CoOsTaO₆ [P4₂nm] / r2SCAN / volume per atom 11 Å³/atom
wurtzite GaAs [P63mc], gap: HSE06, wavelength: 589, thickness: 500 / r2SCAN with independent particles and HSE06's gap / electronic contribution to the relative permittivity at the independent-particle level 10.26 [experiment: GaAs (F-43m): electronic permittivity 10.89 (300 K)]